Simulation summary

Crystal  Symmetry  System  Theory  Remark  Result  experimental value
monoclinic VTiNb2Se8  C2/m, no. 12  +0.75% equibiaxial strain in (001)  GGA-PBEsol  -  lattice constant a 11.28 Å; lattice constant b 6.877 Å; lattice constant c 6.383 Å; density 6.147 g/cm³; mean distance to the nearest neighbour 2.513 Å; shortest distance from Se to its first shell of neighbours 2.477 Å  -
GeSe  -  2D sheet  HSE03  -  calculated band gap 1.21 eV  -
orthorhombic ordered In0.75Al0.25P0.75As0.25  Amm2, no. 38  -  PET-OMAD-S (machine-learned potential)  -  volume 24.7 Å³ per atom  -
cubic NbSr2NaS6  Fm-3m, no. 225  -  SevenNet-l3i5 (machine-learned potential)  -  formation energy -1.03 eV per atom  -
tetragonal IrScSi3  I4mm, no. 107  [110] axis strained uniaxially by +4.5%  GGA-PBEsol  -  lattice constant a 4.116 Å; lattice constant c 9.658 Å; density 6.538 g/cm³; mean distance to the nearest neighbour 2.431 Å; shortest distance from Si to its first shell of neighbours 2.280 Å; longest distance from Si to its first shell of neighbours 2.510 Å  -
monoclinic Co7Rh  C2/m, no. 12  [001] axis strained uniaxially by +2%  GGA-PBEsol  -  lattice constant a 8.657 Å; lattice constant b 4.948 Å; lattice constant c 4.389 Å; density 9.729 g/cm³; mean distance to the nearest neighbour 2.444 Å; shortest distance from Co to its first shell of neighbours 2.410 Å  -
anduoite (RuAs2)  -  -  GGA-PBEsol  -  bulk modulus 170 GPa  -
monoclinic Sn2Ni3Mn3  Pm, no. 6  [100] axis strained uniaxially by +2.4%  GGA-PBE  -  density of states within about 0.2 eV of the Fermi level 0.725 states/eV per atom; spin polarisation near the Fermi level -3.20 %; largest spin moment on one atom 3.345 μB; energy relative to the unstrained cell 2.941 meV/atom; uniaxial stress, positive in tension 2.712 GPa  -
trigonal TaHf5C4  P-3m1, no. 164  -  MACE-MPA-0 (machine-learned potential)  -  elastic constant C11 376.6 GPa; elastic constant C12 107.6 GPa; elastic constant C13 64.71 GPa; elastic constant C33 268.2 GPa; elastic constant C44 -78.15 GPa  -
rhombohedral ordered Hf0.5Zr0.5O2  R-3m, no. 166  -  r²SCAN  without LO-TO splitting  highest zone-center phonon frequency 600 cm⁻¹  -
orthorhombic ordered Sn0.3Ge0.3Si0.4  Imm2, no. 44  +1.5% equibiaxial strain in (001)  SCAN  -  density of states within about 0.2 eV of the Fermi level 0.059 states/eV per atom  -
hexagonal SiO2  P6_422, no. 181  [11-20] axis strained uniaxially by -0.5%  GGA-PBEsol  -  calculated band gap 5.53 eV  unstrained SiO2 (amorphous, fused silica): band gap = 8.9 eV
monoclinic Sb2Te3  C2/c, no. 15  at 2 GPa  rev-vdW-DF2  doubtful  density of states within about 0.2 eV of the Fermi level 0.384 states/eV per atom; enthalpy relative to the R-3m structure 105.6 meV/atom  -
orthorhombic ordered Ti0.25Zr0.75N  Cmmm, no. 65  -  PET-OMat-S (machine-learned potential)  -  formation energy -1.77 eV per atom  -
tetragonal SnScY  I4/mmm, no. 139  -  r²SCAN  -  formation energy -0.77 eV per atom  -
hexagonal BiWI  P-6m2, no. 187  -  r²SCAN  doubtful: it includes the strain energy of another functional's geometry  formation energy 0.73 eV per atom  -